[r2SCAN+rVV10] one Y atom on free-standing monolayer h-BN with a six-atom hole (one ring) (remark: not checked against measurements; the atom falls into the opening, which then holds it; leaving the opening costs more): barrier to pass through the sheet from where it lands = 0.00 eV
[rev-vdW-DF2 on r2SCAN+rVV10 geometries] isolated Sb atom on a suspended pristine 1T-TiS2 monolayer (remark: not checked against measurements; assumes that the spin changes freely): barrier to pass through the sheet from where it lands = 3.11 eV
[r2SCAN+rVV10] In adatom on a free-standing 1T-ZrS2 monolayer containing a single top-layer S vacancy (remark: not checked against measurements; the saddle is unconfirmed): barrier to pass through the sheet from where it lands (from above) = 3.38 eV, barrier to pass through the sheet from where it lands (from below) = 3.34 eV
[RPBE on r2SCAN+rVV10 geometries] single K atom on unsupported 1H-phase WS2 monolayer with one substitutional O at an upper-face S site (remark: not checked against measurements): barrier to pass through the sheet from where it lands (from above) = 11.37 eV, barrier to pass through the sheet from where it lands (from below) = 11.00 eV
[RPBE on r2SCAN+rVV10 geometries] single Sn atom on a freestanding h-BN sheet, one layer thick, with one B atom removed (remark: not checked against measurements; the path didn't fully converge; leaving the opening costs more): barrier to pass through the sheet from where it lands = 3.70 eV
[RPBE on r2SCAN+rVV10 geometries] one Ti atom on a free-standing octahedral (1T) TiS2 monolayer missing one S atom from the upper face and a nearest S atom from the lower face (remark: not checked against measurements; the empty opening is metastable; a trap on the path costs more to leave): barrier to pass through the sheet from where it lands = 0.65 eV
[HSE06+rVV10 on r2SCAN+rVV10 geometries] single Pd atom on a free-standing 1H-MoS2 sheet one layer thick, with one S vacancy on its upper face, stretched 2% biaxially (remark: not checked against measurements): barrier to pass through the sheet from where it lands (from above) = 4.70 eV, barrier to pass through the sheet from where it lands (from below) = 2.64 eV
[r2SCAN+rVV10] Ir adatom on free-standing graphene with a divacancy (remark: not checked against measurements; leaving the opening costs more): barrier to pass through the sheet from where it lands = 0.74 eV
[rev-vdW-DF2 on r2SCAN+rVV10 geometries] single Pt atom on free-standing graphene with a V_C monovacancy, 2% biaxial tensile strain (remark: not checked against measurements; leaving the opening costs more): barrier to pass through the sheet from where it lands = 2.47 eV
[HSE06+rVV10 on r2SCAN+rVV10 geometries] Cs adatom on a free-standing 1T-PtSe2 monolayer containing a single top-layer Se vacancy (remark: not checked against measurements): barrier to pass through the sheet from where it lands (from above) = 5.68 eV, barrier to pass through the sheet from where it lands (from below) = 5.28 eV
[r2SCAN+rVV10] single Hf atom on suspended single-layer 1H-MoSe2 with one V_Se in the top face (remark: not checked against measurements; from below, a trap on the path costs more to leave; the highest hop lies on one face, not in the crossing; assumes that the spin changes freely; leaving the opening costs more): barrier to pass through the sheet from where it lands (from above) = 4.17 eV, barrier to pass through the sheet from where it lands (from below) = 0.09 eV
[HSE06+rVV10 on r2SCAN+rVV10 geometries] one Li atom on free-standing monolayer 1H-MoSe2 with a vacancy of one Mo and three of its Se neighbours (cut from the upper face) (remark: not checked against measurements; leaving the opening costs more): barrier to pass through the sheet from where it lands (from above) = 0.28 eV, barrier to pass through the sheet from where it lands (from below) = 0.12 eV